Formula & Space group & Method & Remark & Result \\
\hline
Ru$_{3}$OsSe$_{8}$ & R-3 & mBEEF & - & hole effective mass (harmonic mean over directions) 1.431 m0 \\
BiSrF$_{5}$ & C2/c & r2SCAN & - & hole effective mass (harmonic mean over directions) 2.221 m0 \\
AuCsICl & Cm & LDA & - & hole effective mass (harmonic mean over directions) 1.526 m0 \\
Ba$_{2}$CN$_{2}$Cl$_{2}$ & C2/m & r2SCAN & doubtful & hole effective mass (harmonic mean over directions) 5.991 m0 \\
Cu2AlGaI8 & C2 & BEEF-vdW & doubtful & hole effective mass (harmonic mean over directions) 1.570 m0 \\
Be2Cd3SSe4 & Imm2 & PBEsol & - & hole effective mass (harmonic mean over directions) 0.706 m0; G$_{H}$ 24.96 GPa; isotropic Young's modulus in the Voigt–Reuss–Hill (VRH) scheme 65.81 GPa; Hill-averaged Poisson ratio 0.318; longitudinal sound speed in the polycrystalline material 4.236 km/s \\
ScBaTe$_{3}$ & C2/m & optB88-vdW & doubtful: it relaxed to a cell whose proportions differ from the given one's by over 8% & hole effective mass (harmonic mean over directions) 0.653 m0 \\
RbNaTiO3 & Cmcm & PBEsol & doubtful & hole effective mass (harmonic mean over directions) 2.229 m0 \\
CsKSe6At2 & R3 & r2SCAN & - & hole effective mass (harmonic mean over directions) 4.116 m0 \\
AlCdAgTe$_{3}$ & Cm & PBEsol+SOC & - & hole effective mass (harmonic mean over directions) 0.113 m0 \\
SnPbNa$_{2}$Cl$_{6}$ & R3 & r2SCAN & - & hole effective mass (harmonic mean over directions) 1.575 m0 \\
Cu$_{3}$RbSe$_{2}$ & P-3m1 & LDA & doubtful: it relaxed to a cell whose proportions differ from the given one's by over 8% & hole effective mass (harmonic mean over directions) 0.479 m0 \\
Au$_{3}$PS$_{4}$ & Pmn2$_{1}$ & optB88-vdW & - & hole effective mass (harmonic mean over directions) 2.087 m0 \\
GaMgTlCl$_{6}$ & P312 & PBEsol & - & hole effective mass (harmonic mean over directions) 0.693 m0; G$_{H}$ 9.39 GPa; isotropic Young's modulus in the Voigt–Reuss–Hill (VRH) scheme 24.77 GPa; stiffness matrix element C11 46.05 GPa; stiffness matrix element C12 21.18 GPa \\
NaLi2BiBr6 & R3 & TASK & - & hole effective mass (harmonic mean over directions) 2.196 m0 \\
BeZnTe2 & I-42d & PBEsol & - & hole effective mass (harmonic mean over directions) 0.255 m0; G$_{H}$ 31.39 GPa; isotropic Young's modulus in the Voigt–Reuss–Hill (VRH) scheme 79.17 GPa; total energy with respect to the P-4m2 structure -12.73 meV atom⁻¹; Hill-averaged Poisson ratio 0.261 \\